Calculated properties

Compound  Theory  Remark  Result
I41/a CaMoO4(001) on I-42m Zr3GeO8(001)  r2SCAN+rVV10 with HSE06 band edges  -  barrier height for holes going from CaMoO$_{4}$ to Zr$_{3}$GeO$_{8}$ -0.335 eV; barrier height for electrons going from Zr$_{3}$GeO$_{8}$ to CaMoO$_{4}$ -1.23 eV
cubic CaO (100)/trigonal BaMg$_{2}$Bi$_{2}$ (10-11) interface  r2SCAN+rVV10 with HSE06 band edges  -  barrier height for holes going from CaO to BaMg$_{2}$Bi$_{2}$ -3.43 eV; barrier height for electrons going from BaMg$_{2}$Bi$_{2}$ to CaO 1.31 eV
tetragonal LiOH (001)/cubic BaO (100) interface  r2SCAN+rVV10 with HSE06 band edges  -  barrier height for holes going from LiOH to BaO -2.36 eV; barrier height for electrons going from BaO to LiOH 0.601 eV
fluorite CaF$_{2}$ (110)/zinc-blende AlSb (110) interface  r2SCAN+rVV10 with HSE06 band edges  -  barrier height for holes going from CaF$_{2}$ to AlSb -5.69 eV; barrier height for electrons going from AlSb to CaF$_{2}$ 2.25 eV
hexagonal CaTa$_{4}$O$_{11}$ (10-12)/hexagonal WS$_{2}$ (0001) interface  r2SCAN+rVV10 with HSE06 band edges  -  barrier height for holes going from CaTa$_{4}$O$_{11}$ to WS$_{2}$ -1.77 eV; barrier height for electrons going from WS$_{2}$ to CaTa$_{4}$O$_{11}$ 1.68 eV
Fm-3m NaBr(100) on F-43m AlSb(100), fit 2  r2SCAN+rVV10 with HSE06 band edges  -  barrier height for holes going from NaBr to AlSb -2.63 eV; barrier height for electrons going from AlSb to NaBr 1.15 eV
cubic GaAs (110)/orthorhombic SrGd$_{2}$O$_{4}$ (001) interface  r2SCAN+rVV10 with HSE06 band edges  4f levels left out  barrier height for holes going from GaAs to SrGd$_{2}$O$_{4}$ 2.88 eV; barrier height for electrons going from SrGd$_{2}$O$_{4}$ to GaAs -0.899 eV
Fm-3m LiCl(100) on Fd-3m Si(100)  r2SCAN+rVV10 with HSE06 band edges  -  barrier height for holes going from LiCl to Si -3.64 eV; barrier height for electrons going from Si to LiCl 3.14 eV
SiC (111)B (F-43m)/antifluorite Be$_{2}$C (111) interface  r2SCAN+rVV10 with HSE06 band edges  -  barrier height for holes going from SiC to Be$_{2}$C -2.03 eV; barrier height for electrons going from Be$_{2}$C to SiC -1.72 eV
4H SiC(11-20) on Pna21 ZnGeN2(010)  r2SCAN+rVV10 with HSE06 band edges  -  barrier height for holes going from SiC to ZnGeN$_{2}$ 0.664 eV; barrier height for electrons going from ZnGeN$_{2}$ to SiC 0.541 eV
Pm-3m ScF3(110) on R-3m Ba3V2O8(01-12)  r2SCAN+rVV10 with HSE06 band edges  -  barrier height for holes going from ScF$_{3}$ to Ba$_{3}$V$_{2}$O$_{8}$ -3.80 eV; barrier height for electrons going from Ba$_{3}$V$_{2}$O$_{8}$ to ScF$_{3}$ -0.346 eV
rock-salt LiF (100)/α-Bi$_{2}$Ti$_{4}$O$_{11}$ (201) interface  r2SCAN+rVV10 with HSE06 band edges  -  barrier height for holes going from LiF to Bi$_{2}$Ti$_{4}$O$_{11}$ -2.31 eV; barrier height for electrons going from Bi$_{2}$Ti$_{4}$O$_{11}$ to LiF 5.98 eV
cubic RuSi (100)/pyrite-type RuTe$_{2}$ (100) interface  r2SCAN+rVV10 with HSE06 band edges  -  barrier height for holes going from RuSi to RuTe$_{2}$ 0.828 eV; barrier height for electrons going from RuTe$_{2}$ to RuSi 0.824 eV
I4/mcm Ba3SiO5(001) on P63mc CdSe(11-20)  r2SCAN+rVV10 with HSE06 band edges  -  barrier height for holes going from Ba$_{3}$SiO$_{5}$ to CdSe 0.608 eV; barrier height for electrons going from CdSe to Ba$_{3}$SiO$_{5}$ 4.09 eV
Fm-3m SrS(100) on Pm-3m PbTiO3(100)  r2SCAN+rVV10 with HSE06 band edges  -  barrier height for holes going from SrS to PbTiO$_{3}$ 0.656 eV; barrier height for electrons going from PbTiO$_{3}$ to SrS 1.37 eV
tetragonal SnO (001)/aragonite-type LaBO$_{3}$ (100) interface  r2SCAN+rVV10 with HSE06 band edges  -  barrier height for holes going from SnO to LaBO$_{3}$ 3.21 eV; barrier height for electrons going from LaBO$_{3}$ to SnO -3.29 eV